DFT results

We ran r²SCAN+rVV10 on BaTeCl6 (C2/m, No. 12) and found that its energy above the ground-state hull is 66 meV atom⁻¹, its cohesive energy of the solid is 3.15 eV atom⁻¹, its density is 3.51 g/cc and its formation energy per atom including spin-orbit coupling is -1.565 eV atom⁻¹.
We ran r2SCAN meta-GGA on RhCu3Ga3 (P63/m) and found that its distance between the nearest copper and gallium atoms is 2.53 Å and its distance between the nearest rhodium and gallium atoms is 2.65 Å.
When lanthanum cobalt gallium antimonide (La2CoGaSb) (P4/mmm, No. 123) is calculated with r²SCAN+rVV10, the density of states at the Fermi energy is 0.42 per eV per atom.
We ran r²SCAN+U+rVV10 on Na6NiI8 (Fm-3m) and found that its energy above the ground-state hull is 31 meV atom⁻¹, its density is 4.00 g/cc and its formation energy per atom including spin-orbit coupling is -1.188 eV atom⁻¹.